First-principles data

Crystal, Space group, Method, Formation energy [eV per atom]
MgPt8, I4/mmm, DFT-r2SCAN, -0.29
Ba4Nd2Cu5TaO14, Pmm2, DFT-r2SCAN, -2.35
Hf10Ta2Be4HgSi8Te4, C2/m, r2SCAN+rVV10, -0.73
Na2Sc24Sb6N21, P-31m, DFT-r2SCAN, -1.84